hybrid DFT (HSE06) predicts that alpha-HAlO2 has a calculated band gap of 7.35 eV.
DFT (PBE) predicts that trigonal Ba2GeVS6 (P-3m1, no. 164) has a net moment of 0.10 μB per atom.
MACE-MPA-0 (machine-learned potential) predicts that trigonal Zr2HfN3 (P-3m1, no. 164) (remark: without LO-TO splitting) has a top optical phonon of 481 cm⁻¹.
DFT (PBE) gives hexagonal Lu2GaP3 (P-6m2, no. 187) (remark: doubtful: it includes the strain energy of another functional's geometry) an energy of formation of -0.82 eV per atom.
DFT (PBE) gives tetragonal WSe3 (P-421m, no. 113) a volume of 43.6 Å³ per atom.
DFT (PBEsol) gives AlTaO4 (Cm) (Cm order with 50% unlike pairs) a calculated band gap of 3.55 eV.
WC gives wurtzite CdTe (P63mc) (+0.8% biaxial strain in the (0001) plane) a lowest optical phonon at the zone centre (negative if imaginary) of 24.71 cm⁻¹.
DFT (PBEsol) gives orthorhombic NbV3O8 (Cmmm, no. 65) a lattice constant a of 6.492 Å, a lattice constant b of 6.524 Å, a lattice constant c of 5.773 Å, a density of 5.076 g/cm³ and a mean distance to the nearest neighbour of 1.932 Å.
PET-OMat-S (machine-learned potential) gives CuPt-ordered Ga0.5Al0.5As (R3m, no. 160) a volume of 23.7 Å³ per atom.
PET-MAD-S 1.6+D3(BJ) (machine-learned potential) gives MgAgAs-type TiPtGe ((001) biaxial strain, ε = +1.6%) an energy relative to the unstrained cell of 5.637 meV/atom and a mean in-plane stress, positive in tension of 3.300 GPa.
DFT (PBE) gives AlNbC2 (P63mc) a density of 4.467 g/cm³, a mean distance to the nearest neighbour of 2.013 Å, a lattice constant a of 3.405 Å and a lattice constant c of 10.66 Å.
HSE06@PBE predicts that cubic K2SnCl6 (Fm-3m, no. 225) has a calculated band gap of 3.62 eV.
DFT (PBE) predicts that cubic PbNbO3 (Pm-3m, no. 221) has a lowest optical phonon at the zone centre (negative if imaginary) of 35.33 cm⁻¹.
DFT (PBEsol) predicts that Ga3AlP3As (R3m) (+2% biaxial strain in the (0001) plane) has an energy relative to the unstrained cell of 8.887 meV/atom and a mean in-plane stress, positive in tension of 3.407 GPa.
DFT (PBE) predicts that tetragonal Pb2NbZrO6 (P4/mmm, no. 123) ((001) biaxial strain, ε = -4.5%) has a volume of 13.4 Å³ per atom.
PET-OMAD-S (machine-learned potential) predicts that In4P3Sb (R3m) has a volume of 27.5 Å³ per atom.
r2SCAN+D3(BJ) gives a freestanding sheet of In2Te3 (+1.5% in-plane biaxial strain) a work function of 5.66 eV.
DFT (PBEsol) predicts that BaAl2TiO6 (P4/mmm) has a density of 5.454 g/cm³, a mean distance to the nearest neighbour of 1.978 Å, a lattice constant a of 3.720 Å, a lattice constant c of 7.375 Å and a mean distance from the Ti site to its 12 nearest neighbours of 2.489 Å.
MACE-MPA-0+D3(BJ) (machine-learned potential) predicts that trigonal In2SSe2 (P3m1, no. 156) (remark: without LO-TO splitting) has a top optical phonon of 263 cm⁻¹.
MACE-MPA-0 (machine-learned potential) predicts that cubic SrSnO3 (Pm-3m, no. 221) (at 20 GPa) has a lowest optical phonon at the zone centre (negative if imaginary) of 108.9 cm⁻¹.
HSE06@PBE predicts that a freestanding sheet of Sn3Se4S2 has a calculated smallest direct gap of 2.036 eV.
DFT (PBE) gives PtFe (P4/mmm) (on the lattice of NiFe) a calculated band gap of 0.00 eV.
DFT (r2SCAN) gives Hf2MoN3 (Immm) (at 12 GPa) a lattice constant a of 3.098 Å, a lattice constant b of 4.407 Å, a lattice constant c of 9.392 Å, a density of 12.82 g/cm³, a mean distance to the nearest neighbour of 2.177 Å and a mean distance from the Hf site to its 6 nearest neighbours of 2.187 Å.
DFT (PBEsol) gives trigonal Ga3NPAs (P3m1, no. 156) (keeping the Al3NPAs lattice) a density of states within about 0.2 eV of the Fermi level of 0.089 states/eV per atom.
PBE+D4 gives tetragonal CuAgCl2 (P-4m2, no. 115) (at 4 GPa) a lowest optical phonon at the zone centre (negative if imaginary) of -97.18 cm⁻¹.
DFT (PBEsol) predicts that monoclinic OsSbSe (P21/c, no. 14) ((001) biaxial strain, ε = +0.8%) has a longest distance from Se to its first shell of neighbours of 2.751 Å and a strain normal to the (001) plane of -0.426 %.
DFT (LDA) gives ScAlN2 (P4/mmm) a calculated band gap of 0.49 eV.
GFN1-xTB (tight binding) gives TiO2(B) (C2/m, no. 12) a bulk modulus of 142 GPa. In the lab, TiO2 (rutile, P42/mnm) shows a bulk modulus of 211.5 GPa (adiabatic).
SevenNet-l3i5 (machine-learned potential) predicts that orthorhombic Pb3F5I (Cmc21, no. 36) ([010], [100] shear strain component = +3.6%) (remark: doubtful: it relaxed to a cell whose proportions differ from the given one's by over 8%) has an energy relative to the unstrained cell of 1.049 meV/atom and a shear stress of 0.408 GPa.
DFT (r2SCAN) gives tetragonal Sr2TiPbO6 (I4/m, no. 87) (remark: doubtful: it includes the strain energy of another functional's geometry) an energy of formation of -2.69 eV per atom.
DFT (PBEsol) gives paraelectric LiNbO3 (R-3c, no. 167) a shear modulus (Hill average) of 94.97 GPa, a Young's modulus (Hill average) of 235.9 GPa, an elastic constant C11 of 281.2 GPa, an elastic constant C12 of 71.08 GPa and an elastic constant C13 of 99.82 GPa. Measurements on LiNbO3 (R3c) find a Young's modulus of 170 GPa. Measurements on LiNbO3 (trigonal, R3c) find a shear modulus of 66.86 GPa (single crystal, 298 K, Hill average of single-crystal constants, adiabatic, ultrasonic pulse).
MS2 gives hexagonal LiAg3 (P63/mmc, no. 194) ((0001) biaxial strain, ε = +2%) a calculated band gap of 0.00 eV.